gaseous Sb(OMe)2⁺, singlet, cation of: dimethoxoantimony by ωB97X-D3(BJ) → shortest Sb-O distance (center to ligand) 1.858 Å, longest Sb-O distance (center to ligand) 1.877 Å, O-Sb-O angle 97 degrees
gaseous [Sb(OH)3]2 by PBE0-D3(BJ) → shortest Sb-O distance (centre to ligand) 1.936 Å, longest Sb-O distance (centre to ligand) 2.430 Å, intrinsic atomic orbital charge on the central Sb 1.49 e, Bader charge on the central Sb 1.96 e, distance between the two central atoms 3.722 Å
gaseous Sb(OH)3, name: trihydroxoantimony by ωB97X-D3(BJ) → shortest Sb-O distance (center to ligand) 1.944 Å, longest Sb-O distance (center to ligand) 1.959 Å, smallest O-Sb-O angle 89 degrees, largest O-Sb-O angle 100 degrees
gaseous Sb(OMe)3⁻, doublet, anion of: trimethoxoantimony by ωB97X-D3(BJ) → shortest Sb-O distance (center to ligand) 2.011 Å, longest Sb-O distance (center to ligand) 2.142 Å, smallest O-Sb-O angle 84 degrees, largest O-Sb-O angle 162 degrees
gaseous Sb(OMe)3⁺, doublet, cation of: trimethoxoantimony by ωB97X-D3(BJ) → shortest Sb-O distance (center to ligand) 1.883 Å, longest Sb-O distance (center to ligand) 2.264 Å, smallest O-Sb-O angle 86 degrees, largest O-Sb-O angle 97 degrees